harmonic transition-state theory on rev-vdW-DF2 predicts that splitting of CH2CH* into co-products CH2* and CH* on the (110) face of tungsten (remark: this method missed its lab check on barriers) has a log10 of the rate constant of the forward reaction in s⁻¹ at 200 °C of 4.6, a log10 of the rate constant of the forward reaction in s⁻¹ at 300 °C of 6.2, a log10 of the rate constant of the forward reaction in s⁻¹ at 400 °C of 7.3 and a log10(k_rev/s⁻¹) at 300 °C, per site at unit coverages of -0.4. DFT (PBEsol) gives the open [11-2] step on the (111) surface of cobalt disilicide (CoSi2) (fluorite phase, 6-coordinate Co atom (bond cutoff 2.76 Å) on the unreconstructed (375) vicinal surface, steps one trilayer high, 9.4 Å wide terraces capped by a full Si–Co–Si trilayer, edge termination favoured by PBEsol at midpoint chemical potentials, Si-rich by 1 atom per repeat compared with crystal and terraces, with minimum coordination 5 at Si) an outward relaxation perpendicular to the vicinal surface relative to the bulk-terminated position of -0.06 Å, an average relative bond-length change Δd/d_bulk of -1.6 % and a mean energy of the filled d states (EF set to zero) of -2.08 eV.